Simulation summary

According to HISS, a C$_\text{O}$ center in rutile stannic oxide (P4$_2$/mnm, #136) (m = 0 μB (q = +4) and 1 μB (q = +3), metastable geometry for q = +4 and +3) (remark: it has rearranged away from the named sites; one charge is never the lowest (negative U); the same atoms are lower as another defect; an unsure charge correction; such barriers missed their lab check, and real ones can be far lower) has a classical hole capture barrier at charge +3 from the configuration coordinate diagram of 0.19 eV.
At the HSE06 (relaxed in HSE06) + transition-state theory with r2SCAN prefactors level, an O vacancy in amorphous In-Ga oxide (In:Ga = 2:1) (180-atom sample no. 3) (remark: a learned potential made the glass; not checked against measurements) shows a log10 of the pre-exponential factor of the diffusion coefficient in cm²/s, q = +2, from 100 to 400 °C of 0.1.
According to HSE06, interstitial vanadium (V, which isn't a vacancy) in zinc-blende SiGe (F-43m) (an ordered alloy, charge 0, spin 1/2, about C3v symmetry, nucleus: Ge with 4 Si at 2.38 to 2.40 Å, 4.91 Å from the atom with the most spin) (remark: the ground state is unsure; the isotropic part lacks core polarization) has a ⁷³Ge isotropic HF parameter a of -21.9 MHz and a uniaxial part (A∥ − A$_{iso}$)/2 of the Ge-73 hyperfine tensor of -1.59 MHz.
According to PBEsol, the Cd–vacancy pair moving on the Zn sublattice in sphalerite (zinc(II) sulfide) (path: the lowest for long-range travel, charge -2) (remark: not checked against measurements) has a migration barrier E$_m$ of 1.33 eV.
At the B3LYP-D4/C-PCM level, the second intermediate in the aqueous cleavage of the Si-N bond of Si(NH2)(OH)2-NHSiH3 (a cluster model of silicon nitride) by F⁻ with NH4⁺ (3 further explicit waters, etchant at 1 mol/L, its parts already together, associative path; at this point: adduct) shows an interatomic distance r(Si-N) for the bond to the departing group of 2.005 Å, a length of the new Si-F bond of 1.712 Å and a bond angle between the newly attached and departing groups of 178 °.
At the HSE06 level, the Bi$_\text{Si}$-Vac$_\text{Si}$ complex in diamond cubic silicon (charge +1, spin 1, about Cs symmetry, nucleus: Si with 4 Si at 2.35 to 2.36 Å, 3.82 Å from the atom with the most spin, mean of 4 alike) (remark: the ground state is unsure) shows a spin-up minus spin-down electron count in the atom's Voronoi cell of 0.031 electrons, a spin-up minus spin-down s occupation in the atom's PAW sphere of 0.003 electrons, an integrated p spin density inside the atomic PAW sphere of 0.011 electrons and an atomic d spin population ρ$_d$ (PAW sphere) of 0.001 electrons.
According to LAK on r2SCAN geometries, an O atom (bonded to 2 Ga and 1 Zn; 2.03 Å from the defect) at an O vacancy holding one H (charge +1; as H on metal; the missing O was bonded to 2 Ga and 1 Zn; nearest metals Ga at 1.8 Å, Ga at 1.9 Å, Zn at 2.6 Å, Zn at 2.9 Å and Ga at 3.3 Å) in amorphous GaZnO_x (Ga/Zn = 1/1) (remark: such values missed their lab check; a learned potential made the glass) has a ¹⁷O NMR quadrupolar coupling parameter C_Q of 4.75 MHz.
According to HSE06, Mg on Ga's site next to Zn on Ga's site in zinc-blende GaP (F-43m) (charge -1, spin 1/2, about Cs symmetry) (remark: probably depends on the cell's size) has a spin population summed over all Ga atoms of 0.04 electrons, a spin population summed over all Mg atoms of 0.04 electrons, a spin population summed over all P atoms of 0.89 electrons and a spin population summed over all Zn atoms of 0.03 electrons.
At the r2SCAN+rVV10 level, one H2O molecule in amorphous Hf$_2$Si$_2$O$_5$N$_2$ network (at the bottleneck of one simulation cell, centered 1.69 Å from the nearest atom of the unperturbed glass, shortest guest–host contact H···O 1.40 Å) (remark: not checked against measurements; a learned potential made the glass; bonds of the glass change; for the intact gas, which may also react with the glass; the gas reacts beyond the saddle; a lower path may be missing) shows a permeation barrier (highest point on the lowest-barrier path through the glass, relative to the free gas) of 2.75 eV, an E$_{TS}$ − E$_{min}$ for diffusion (TS: highest point of the easiest path through the glass, min: lowest-energy site) of 4.59 eV and a ΔZPE (permeation barrier) of 0.08 eV.
According to r2SCAN, a free-standing 1.24 nm thick (010) film of TiSi2 (Fddd) (with a the shortest axis and c the longest, 18 atomic layers, both faces Si-terminated and cut 0.72 Å above the next Ti layer, with 4.9 N atoms/nm² adsorbed in an ordered layer on the top face, 300 K, current along [100], by projection on atomic spheres) (remark: partly reconstructed from the ideal cut) has a fraction of the ballistic conductance carried by layer 12 from the top (Si) of 1.6 %, a fraction of the ballistic conductance carried by layer 13 from the top (Si) of 1.2 %, a fraction of the ballistic conductance carried by layer 14 from the top (Ti) of 13.3 %, a fraction of the ballistic conductance carried by layer 15 from the top (Si) of 1.6 %, a fraction of the ballistic conductance carried by layer 16 from the top (Si) of 1.9 % and a fraction of the ballistic conductance carried by layer 17 from the top (Ti) of 19.3 %.
At the r2SCAN level, Si migration by the vacancy mechanism in ZrC (Fm-3m) (on C's site, paired with a vacancy of C) (remark: this method missed its lab check) shows an activation energy of diffusion at a fixed vacancy concentration of 2.53 eV.
At the r2SCAN-D4/SMD//B3LYP-D4 level, the aqueous cleavage of the Si-N bond of Si(OH)F2-NHSiH3 (a cluster model of silicon nitride) by H2F3⁻ (3 further explicit waters, etchant at 1 mol/L, associative path) (remark: this method missed its lab check; the change with temperature is unreliable; ωB97M-V's Si-N barriers are far below those from measured etch rates) shows a log10 of the Eyring rate constant per bond (s⁻¹) at 80 °C and 1 M etchant of 8.6.